Formula  Space group  Case  Functional  Remark  Result
tetragonal GaLi2Se4Tl  I-4, no. 82  neutral Ga_{Tl}, 64-atom cell, from the pure elements  HSE06  -  formation energy -1.21 eV
monoclinic AuLiP2  C2/m, no. 12  Sb_{P}, 3.12% Sb  PBE0+SOC  doubtful: the cell isn't fully relaxed  theoretical widest gap near the Fermi level 1.505 eV; theoretical gap between filled and empty levels 1.505 eV
RhIn6  P4/mmm  Zn substituting for In (site 1 of 3), 2.78% Zn  r2SCAN  -  density of states within about 0.4 eV of the Fermi level 0.400 states/eV per atom
monoclinic FeLiO6Sn2  C2/c, no. 15  Cd_{Fe}, 1 in 4  HSE06  not the ground state; doubtful: it includes the strain energy of another functional's geometry  substitution energy 3.90 eV